DFT results

isolated system of one neutral rubidium atom and one neutral technetium atom, lowest electronic state found, relative to the separate atoms
functional: scalar-relativistic PBE0
remark: not checked against measurements
potential energy of interaction with the atoms 2.4 Å apart: 0.296 eV
potential energy of interaction with the atoms 2.6 Å apart: -0.242 eV
potential energy of interaction with the atoms 2.8 Å apart: -0.591 eV